Computed values

| Compound | Space group | experiment | Functional | Result |
|---|---|---|---|---|
| La3Ga5 | Cmcm, No. 63 | - | r2SCAN | reflectivity at 450 nm 49 %; reflectivity at 550 nm 53 %; reflectivity at 633 nm 55 %; reflectivity at 650 nm 55 % |
| La2Zn2Ge | C2/m, No. 12 | - | r2SCAN | saturation magnetic polarisation Js 0.083 T; degree of spin polarisation at the Fermi energy -1 % |
| MgZr2Nb | P4/mmm, No. 123 | - | r2SCAN | ⟨q_Bader⟩(Mg) 0.81 e; ⟨q_Bader⟩(Zr) 0.23 e; ⟨q_Bader⟩(Nb) -1.28 e |
| PdPt2Cu | Imma, No. 74 | - | r2SCAN | ħω_p (intraband, unscreened) 6.74 eV; minimum principal-axis bare plasma energy ħω_p,min 6.26 eV; −Re(ε)/Im(ε) at a wavelength of 633 nm 1.0; αs (opaque sample) 22 %; visible light transmission (VLT) through a 10 nm film 23 %; width of the hyperbolic frequency range 0.00 eV |
| HfTaCAs | P-3m1, No. 164 | - | r2SCAN | N(EF) with SOC 0.14 per eV per atom |
| NiRh6Cu | C2/m, No. 12 | - | r2SCAN | E_form 0.02 eV/atom |
| CaRh4In | F-43m, No. 216 | - | r2SCAN | occupation n_4d per Rh atom 8.4; occupied Rh 4d band center relative to the Fermi level -2.42 eV; occupation n_5s per In atom 1.2; occupied In 5s band center relative to the Fermi level -6.42 eV; occupation n_5p per In atom 2.1; occupied In 5p band center relative to the Fermi level -3.22 eV |
| Sc6Mg5Zn | Cmmm, No. 65 | - | r2SCAN | C44 61.1 GPa; C55 60.6 GPa; C66 13.5 GPa |
| Fe3Ga2Si3 | P-1 | - | r2SCAN | occupation n_3d per Fe atom 7.2; occupied Fe 3d band center relative to the valence band maximum -2.03 eV; occupation n_4s per Ga atom 1.1; occupied Ga 4s band center relative to the valence band maximum -7.18 eV; occupation n_4p per Ga atom 2.2; occupied Ga 4p band center relative to the valence band maximum -5.04 eV |
| Y8NTe4S3 | R-3m, No. 166 | - | r2SCAN | density of states at the Fermi level 0.26 per eV per atom |
| PbPtF6 | R-3m, No. 166 | - | r2SCAN | conduction-band density-of-states effective mass 1.6 m₀; effective density of states in the conduction band at 300 K 5.2e+19 per cm³; splitting between the lowest and second-lowest conduction bands 0.00 eV; hole eff. mass 2.2 m₀; density of states effective mass of holes 6.7 m₀; effective density of states in the valence band at 300 K 4.3e+20 per cm³ |
| BaCe(PO4)2 | C2, No. 5 | - | HSE06 | calculated bandgap 3.04 eV |
| Ru2AuAl3 | Cmmm, No. 65 | - | r2SCAN | C11 353 GPa; C12 122 GPa; C13 134 GPa; C22 325 GPa; C23 135 GPa; C33 335 GPa |
| Sr2Pd3GaGe4 | P-4m2, No. 115 | - | r2SCAN | density of states at the Fermi level 0.41 per eV per atom |
| HoZn3P3 | P6_3/mmc, No. 194 | - | r2SCAN | ⟨V_Bader⟩(Ho) 15.5 Å3; ⟨V_Bader⟩(Zn) 14.3 Å3; ⟨V_Bader⟩(P) 25.3 Å3 |
| PuOs3B2 | P6/mmm, No. 191 | - | r2SCAN | volume-normalized absorption cross section of a small nanosphere in water (400–700 nm) 13 μm²/μm³; volume-normalized absorption cross section of a small nanosphere in water (700–1350 nm) 4.9 μm²/μm³ |
| Pr2SiO4Te | P21/c | Pr2SiO4Te (α, orthorhombic): density = 6.449 g/cm³ (single crystal, calculated from X-ray cell) | r2SCAN | shear modulus μ 38.7 GPa; elastic modulus (E) 100 GPa; ν 0.30; theoretical density 5.86 g/cm³; incompressibility K 78.6 GPa; Ranganathan–Ostoja-Starzewski anisotropy index 0.48 |
| CaCo2B2 | I4/mmm, No. 139 | - | r2SCAN | dNN(Co–B) 1.95 Å; dNN(Ca–B) 3.01 Å |
| TaWB | Cmcm | - | r2SCAN | reflectivity at 450 nm 50 %; reflectivity at 550 nm 51 %; reflectivity at 633 nm 53 %; reflectivity at 650 nm 53 % |
| ordered SrPt2In1.5Ga0.5 | P-4m2, No. 115 | - | r2SCAN | occupation n_5d per Pt atom 9.2; occupied Pt 5d band center relative to the Fermi level -3.13 eV; occupation n_5s per In atom 1.3; occupied In 5s band center relative to the Fermi level -5.96 eV; occupation n_5p per In atom 2.2; occupied In 5p band center relative to the Fermi level -3.09 eV |
| CdBr2 | P6_3mc, No. 186 | - | r2SCAN+rVV10 | dNN(Cd–Br) 2.78 Å |
| Na2SeI6 | R-3, No. 148 | - | r2SCAN+rVV10 | electron mass m* in the basal (ab) plane 2.8 m₀; electron effective mass along c 0.90 m₀ |
| Sc3Cu4Ge4 | Immm, No. 71 | - | r2SCAN | interband part of Im ε(ω) at a photon energy of 0.5 eV 42; interband part of Im ε(ω) at a photon energy of 0.75 eV 20; interband part of Im ε(ω) at a photon energy of 1 eV 18; interband part of Im ε(ω) at a photon energy of 1.25 eV 17; interband part of Im ε(ω) at a photon energy of 1.5 eV 19; interband part of Im ε(ω) at a photon energy of 2 eV 22 |
| Mg5Ni | Pmma, No. 51 | - | r2SCAN | λ_dip (reflectance) 660 nm; reflectance R(λ_dip) 73 % |
| FrHgF4 | C2/c, No. 15 | - | HSE06 | calculated lowest direct bandgap 2.12 eV; calculated Eg^SOC 2.06 eV |
| PrRu2Ge2 | I4/mmm, No. 139 | - | r2SCAN | ρλ product along the least favorable axis 21.1 ×10⁻¹⁶ Ω m² |
| Ca2CoRh2Ir2B4 | Fmmm, No. 69 | - | r2SCAN | occupation n_3d per Co atom 7.9; occupied Co 3d band center relative to the Fermi level -1.60 eV; occupation n_4d per Rh atom 8.3; occupied Rh 4d band center relative to the Fermi level -3.34 eV; occupation n_5d per Ir atom 8.0; occupied Ir 5d band center relative to the Fermi level -3.15 eV |
| CaRuIrC2 | I-4m2, No. 119 | - | r2SCAN | intraband plasma frequency 3.89 eV; RMS Fermi velocity 4.54 ×10⁵ m/s; bulk resistivity × electron mean free path 16.3 ×10⁻¹⁶ Ω m²; ωp,min 3.67 eV; largest principal value of ωp 3.99 eV; product of resistivity and electron mean free path along the most favourable axis 15.5 ×10⁻¹⁶ Ω m² |
| C24H12N2S2 | P-1, No. 2 | - | r2SCAN+rVV10 | atomic volume 10.9 A^3/atom |
| ordered Sr0.5Ca0.5Ni4Sn2 | I422, No. 97 | - | r2SCAN | ⟨q_Bader⟩(Sr) 1.33 e; ⟨q_Bader⟩(Ca) 1.39 e; ⟨q_Bader⟩(Ni) -0.38 e; ⟨q_Bader⟩(Sn) 0.09 e |
| CsNpVBr6 | P312, No. 149 | - | r2SCAN+U | modulus of the Np atomic spin moment with SO coupling 3.65 μB; modulus of the V atomic spin moment with SO coupling 2.61 μB; total spin magnetic moment with spin-orbit coupling 6.88 μB per formula unit |
| La3SbN | Cmmm, No. 65 | - | r2SCAN+rVV10 | occupation n_5p per Sb atom 3.6; occupied Sb 5p band center relative to the Fermi level -2.80 eV; occupation n_2p per N atom 3.8; occupied N 2p band center relative to the Fermi level -3.39 eV |